Computed values

When a H_{i}-Sn_{Ge} pair in diamond-cubic germanium (at the measured lattice, charge 0, spin 1/2, about C3v symmetry, nucleus: Ge with 1 H at 1.64 Å, 3 Ge at 2.45 Å and 1 Sn at 2.84 Å, 2.84 Å from the atom with the most spin) is calculated with HSE06 (remark: this charge is never the stable one; sensitive to the k-mesh; rough, as it's sensitive to the k-mesh; the isotropic part lacks core polarization), the principal ⁷³Ge hyperfine value (smallest in size) is 9.99 MHz, the principal ⁷³Ge hyperfine value (middle in size) is 9.99 MHz and the principal ⁷³Ge hyperfine value (largest in size) is 13.9 MHz.